Computed values

HSE06+D3(BJ) gives C6H14N4O4Se2 (space group P-1) (remark: doubtful) a m$_{e}$* of 3.86 m_e. PBEsol predicts that Ga1 O6 Sc1 Y2 (space group R$\bar{3}$, No. 148) has a m$_{e}$* of 0.81 m_e. PBEsol predicts that In4Al3Sb4As3 (space group Imm2) (remark: doubtful: the gap is so narrow that the bands may be inverted) has a m$_{e}$* of 0.03 m_e. LDA predicts that As1 C2 Cl4 N3 (space group Cmcm, No. 63) (on the lattice of C2Cl4N3P) has a m$_{e}$* of 1.29 m_e. rev-vdW-DF2 predicts that Pb1 S2 Sn1 (space group P$\bar{1}$, No. 2) has a m$_{e}$* of 0.25 m_e. PBEsol gives Ga6 In1 N7 (space group R3m, No. 160) (-1% uniaxial strain along [1-100]) a m$_{e}$* of 0.13 m_e. LDA gives C3H3N7O3 (space group P-1) (remark: doubtful) a m$_{e}$* of 8.89 m_e. HSE06 gives Na2TlInCl4 (space group Imma) (on the lattice of Na2TlInBr4) a m$_{e}$* of 0.63 m_e. HSE06+D3 gives N (space group P42/mnm) a m$_{e}$* of 1.24 m_e. AM05 predicts that Hf1 Mo4 O16 Zr1 (space group C2, No. 5) (+1% biaxial strain in the (001) plane) has a m$_{e}$* of 1.59 m_e. MGGAC predicts that ZnAl2O4 spinel (space group Fd-3m) (+1.5% shear strain between [001] and [110]) has a m$_{e}$* of 0.38 m_e. rSCAN gives Al5 As2 Ga1 P4 (space group Cm, No. 8) (remark: doubtful) a m$_{e}$* of 0.42 m_e. r2SCAN+D3(BJ)-ATM gives Cs2CdSnTeSe3 (space group Cmm2) a m$_{e}$* of 0.87 m_e. HSE06 predicts that Mg1 Te4 Zn3 (space group P$\bar{4}$3m, No. 215) has a m$_{e}$* of 0.13 m_e. N12 predicts that coesite (SiO$_{2}$) has a m$_{e}$* of 0.51 m_e. Measurements on SiO2 (amorphous) find an electron mass of 0.5 m_e (film, tunnelling effective mass, thermally grown thin oxide, Fowler-Nordheim tunnelling). PBEsol gives arsenopyrite-type IrN$_{2}$ (+1% uniaxial strain along [010]) a m$_{e}$* of 1.42 m_e. GAM gives F4 Ge1 (space group C2/c, No. 15) (+3% biaxial strain in the (010) plane) a m$_{e}$* of 0.77 m_e. PBEsol gives Al1 Cs1 S2 (space group C2/c, No. 15) (on the lattice of CsAlSe2) a m$_{e}$* of 0.33 m_e. rVV10 gives C$_{12}$H$_{12}$S$_{4}$ (space group P2$_{1}$/c, No. 14) (remark: doubtful: two programs disagree under rVV10) a m$_{e}$* of 3.49 m_e. SCAN+rVV10 gives Al1 Ga3 N2 P2 (space group Pm, No. 6) a m$_{e}$* of 0.17 m_e. rev-vdW-DF2 gives As1 Cl5 (space group C2/m, No. 12) a m$_{e}$* of 0.46 m_e. rev-vdW-DF2 predicts that Mg2 O8 Sn5 Zn1 (space group P4mm, No. 99) (remark: doubtful) has a m$_{e}$* of 0.48 m_e. rMGGAC gives I4 Mg1 Na2 (space group Cmmm, No. 65) a m$_{e}$* of 0.58 m_e. TASK gives Au1 Ir1 S4 (space group P2/m, No. 10) (+2.25% biaxial strain in the (001) plane, other dimensions held) a m$_{e}$* of 0.54 m_e. SG4 gives ZnTe (space group F-43m) (+1.12% shear strain between [110] and [001]) a m$_{e}$* of 0.09 m_e. When unstrained ZnTe (F-43m) is measured, the electron mass is 0.12 m_e (weighted average over directions). SCAN+rVV10 gives Cd1 O6 Sr1 Ta1 Y1 (space group F$\bar{4}$3m, No. 216) (on the lattice of SrMgYTaO6) a m$_{e}$* of 0.69 m_e. HSE06 gives Bi2 Cu1 K1 O2 Se2 (space group P$\bar{4}$m2, No. 115) a m$_{e}$* of 0.19 m_e. LDA predicts that cubic perovskite BaTiO$_{3}$ (-0.8% biaxial strain in the (001) plane) has a m$_{e}$* of 0.56 m_e. Experimentally, unstrained BaTiO3 (P4mm) has an electron mass of 6.5 m_e. PBEsol gives Bi1 Cs4 Li2 P1 (space group Amm2, No. 38) a m$_{e}$* of 0.17 m_e. r2SCAN+D3(BJ) gives C4H9N (space group P21/c) (+4.5% shear strain between [100] and [010]) (remark: doubtful: the cell may not be fully relaxed) a m$_{e}$* of 1.27 m_e. non-SCC DFTB+LJ (tight binding) gives C18H12N4 (space group P-1) (-1.5% biaxial strain in the (001) plane) (remark: doubtful) a m$_{e}$* of 6.90 m_e. MN12-SX predicts that Mg2Cd2S3Se (space group C2) has a m$_{e}$* of 0.23 m_e.